First-principles data

Within r²SCAN, ordered Hf0.5Ti0.5CrN (Pm, No. 6) (remark: doubtful) is found to have a mean distance from the Cr site to its 3 nearest neighbours of 1.987 Å.